According to PBEsol, ordered Ge1.5Si1.5N4 [R3] (ε_[0001] = -0.75%, uniaxial) has a lattice constant a of 9.388 Å, a lattice constant c of 5.712 Å, a density of 4.733 g/cm³, a mean distance to the nearest neighbour of 1.764 Å, a shortest distance from Si to its first shell of neighbours of 1.732 Å and a longest distance from Si to its first shell of neighbours of 1.788 Å.